Calculated properties

Formula & Symmetry & Case & Functional & Remark & Result \\
\hline
(110) Ge1 Se2 surface & I-42d & t_film = 12.9 Å & r2SCAN+D3(BJ) & - & ionization potential (IP) 6.40 eV \\
Br1 Cl1 Tl2 & R-3m & - & DFT (PBEsol) & - & G_Hill 7.44 GPa; aggregate Young's modulus Y (VRH) 20.11 GPa; second-order elastic constant C11 32.82 GPa; second-order elastic constant C12 14.71 GPa; second-order elastic constant C13 20.47 GPa \\
(010) intermetallic Fe2PtNi surface & C2/m & t_film = 5.4 Å & DFT (PBE) & - & mean distance to the closest neighbouring atom 2.457 Å; film thickness t from the outermost nuclear positions 3.878 Å; minimum nearest-neighbour distance 2.431 Å \\
intermetallic MgCu4Sn & F-43m & neutral point defect V_Cu, 24-atom cell, μ_i = μ_i(pure element) & revTPSS & doubtful: it includes the strain energy of another functional's geometry & energy of formation 1.37 eV \\